Computed values

| Compound | Symmetry | Case | Theory | Remark | Result |
|---|---|---|---|---|---|
| BeCN₂ | I4̄2d, #122 | at 300 K | r2SCAN | - | third-order force as a percentage of the second-order force for classical thermal displacements 14; percent of heat-carrying phonon scattering due to four-phonon processes 9; 100 × κC/(κP + κC) 3 |
| ilmenite-type CuVO3 | R-3 | - | r2SCAN | - | clamped-ion dielectric permittivity ε(∞) 17.6; lattice contribution to the permittivity ε_latt 18.9; refractive index 4.19; birefringence magnitude 0.573; below-bandgap Fresnel reflectance 0.378; electronic contribution to the polarizability 9.97 Å³ per formula unit |
| Ni₂Ra₂RbF₉ | R3m, #160 | - | r²SCAN+U | - | rms vibrational amplitude of fluorine in the c direction at 298 K 0.114 angstrom; rms vibrational amplitude of fluorine in a direction perpendicular to c at 298 K 0.114 angstrom |
| GeSbSe | Pnna, #52 | at 600 K | r²SCAN+rVV10 | - | ω at 50% κph accumulation (100 nm grains) 30 cm⁻¹; ω at 90% κph accumulation (100 nm grains) 96 cm⁻¹ |
| AlTlSe₂ | I4/mcm, #140 | electrons as charge carriers | HSE06 + spin-orbit coupling | - | Seebeck coefficient S at T = 600 K and doping concentration 1e+18 cm⁻³ -438 uV/K; Seebeck coefficient S at T = 600 K and doping concentration 1e+19 cm⁻³ -247 uV/K; Seebeck coefficient S at T = 600 K and doping concentration 1e+20 cm⁻³ -99 uV/K |
| SnHgAg₂TeS₃ | Cm, #8 | - | r²SCAN+rVV10 | - | formation energy per atom -0.24 eV/atom |
| molybdenum triboride | R3̄m, #166 | - | r2SCAN | - | energy below which phonons contribute half of the electrical resistivity at 77 K 28 meV |
| CaTa₂O₁₁P₂ | C2/c, #15 | electrons as charge carriers | HSE06 + spin-orbit coupling | - | Seebeck coefficient S at T = 600 K and doping concentration 1e+18 cm⁻³ -736 uV/K; Seebeck coefficient S at T = 600 K and doping concentration 1e+19 cm⁻³ -537 uV/K; Seebeck coefficient S at T = 600 K and doping concentration 1e+20 cm⁻³ -339 uV/K; Seebeck coefficient S at T = 600 K and doping concentration 1e+21 cm⁻³ -144 uV/K |
| CsCl-type RuSi | Pm-3m | at 300 K | r2SCAN | metallic, and in good metals electrons carry most of the heat; the lattice part leaves out scattering by electrons, so may be too high | electronic thermal conductivity LσT at 300 K (Wiedemann–Franz) 160 W m⁻¹ K⁻¹; lattice thermal conductivity 20 W m⁻¹ K⁻¹; lattice thermal conductivity κ_pure of isotopically pure material 21 W m⁻¹ K⁻¹; lattice contribution to the thermal conductivity with 100 nm grains 15 W m⁻¹ K⁻¹; phonon thermal diffusivity 6.6 mm²/s; isochoric heat capacity Cv 2.95 MJ/(m³ K); specific-heat-weighted anharmonic phonon linewidth in percent of frequency 1.3 |
| Au₄Mg₂Ca | I4/mmm, #139 | - | PBEsol + spin-orbit coupling | - | maximum phonon energy 48 meV |
| ZrCuSiP | P4/nmm | - | r2SCAN | - | critical temperature Tc (Coulomb pseudopotential μ* = 0.10) 0.00 K; critical temperature Tc (Coulomb pseudopotential μ* = 0.16) 0.00 K |
| beta-Sr2SiO4 | P21/c | Sr 3d core level, reference: strontium, in space group 225 | r2SCAN | - | VBM-referenced binding energy (BE) 131.43 eV; core-level ΔEb -2.77 eV; initial-state core-level shift -4.76 eV; final-state contribution to the core-level shift 1.98 eV |
| BiMgBaF | P4/nmm, #129 | electrons as charge carriers | HSE06 + spin-orbit coupling | - | maximum PF/τ at 300 K with a Seebeck coefficient of at least 100 μV/K in magnitude 2.9 ×10¹⁰ W/(m K² s); maximum PF/τ at 600 K with a Seebeck coefficient of at least 100 μV/K in magnitude 12 ×10¹⁰ W/(m K² s); maximum PF/τ at 900 K with a Seebeck coefficient of at least 100 μV/K in magnitude 41 ×10¹⁰ W/(m K² s) |
| Sr4Mn3O10 | Cmce | - | r²SCAN+U | - | percent change in lattice parameter a per 1% change in volume 0.31; Δb/b (%) per 1% ΔV/V 0.24; relative change in cell parameter c (%) for a relative volume change of 1% 0.46 |
| Cs₃OCl | Pnma, #62 | - | r²SCAN+rVV10 | - | root-mean-square displacement of cesium atoms along a at 298 K 0.168 angstrom; root-mean-square displacement of cesium atoms along b at 298 K 0.168 angstrom; rms vibrational amplitude of cesium in the c direction at 298 K 0.161 angstrom; root-mean-square displacement of oxygen atoms along a at 298 K 0.199 angstrom; root-mean-square displacement of oxygen atoms along b at 298 K 0.161 angstrom; rms vibrational amplitude of oxygen in the c direction at 298 K 0.171 angstrom |
| TlNaS₂ | R3̄m, #166 | - | r2SCAN | - | rms vibrational amplitude of sodium in the c direction at 298 K 0.133 angstrom; rms vibrational amplitude of sodium in a direction perpendicular to c at 298 K 0.144 angstrom; rms vibrational amplitude of thallium in the c direction at 298 K 0.129 angstrom; rms vibrational amplitude of thallium in a direction perpendicular to c at 298 K 0.100 angstrom; rms vibrational amplitude of sulfur in the c direction at 298 K 0.109 angstrom; rms vibrational amplitude of sulfur in a direction perpendicular to c at 298 K 0.113 angstrom |